First-principles data

Au12Ba [No. 12] by r2SCAN meta-GGA (remark: doubtful) -> electronic density of states near the Fermi level (within about 0.4 eV) 0.229 states/eV per atom
SnPtRhSc [No. 119], iron substitutional on rhodium (FeRh), on 1 of 8 sublattice sites by r²SCAN+rVV10 -> electronic density of states near the Fermi level (within about 0.4 eV) 0.402 states/eV per atom